PBEsol gives HgZnSSe in P3m1 a unit-cell parameter a of 4.044 angstrom and a cell parameter along the c axis of 20.20 angstrom.
PBEsol predicts that a Co substitutional on Ni in Ni2B in I4/mcm (6.25% Co doping) has a unit-cell parameter a of 4.918 angstrom, a cell parameter along the c axis of 4.206 angstrom, an average bond length at the dopant site (15 nearest neighbors) of 2.435 angstrom and a per-atom volume change ΔV/V0 of -0.154 %.
PBE gives a Zr substitutional on Hf (site 4 of 5) in Hf5NbCN5 in P3m1 (substituted fraction x = 1/15) a unit-cell parameter a of 3.221 angstrom, a cell parameter along the c axis of 15.71 angstrom, an average bond length at the dopant site (6 nearest neighbors) of 2.307 angstrom and a per-atom volume change ΔV/V0 of 0.179 %.
r2SCAN gives Ag substituting for Na in K2NaAlF6 in Fm-3m (1 in 4) a unit-cell parameter a of 8.158 angstrom, an average bond length at the dopant site (6 nearest neighbors) of 2.305 angstrom and a per-atom volume change ΔV/V0 of 3.300 %.